Calculations on He diffusing interstitially in trinickel aluminide [#221] (exposed to helium at 1 bar, assuming the solute remains dilute and no compound precipitates) with r2SCAN + harmonic transition-state theory (remark: not checked against measurements; run without spin, though r2SCAN would give the crystal moments) yield a log10 P (permeability in atoms/m/s, T = 100 °C) of -51.0, a log10 P (permeability in atoms/m/s, T = 400 °C) of -20.6 and a log10 P (permeability in atoms/m/s, T = 800 °C) of -6.4.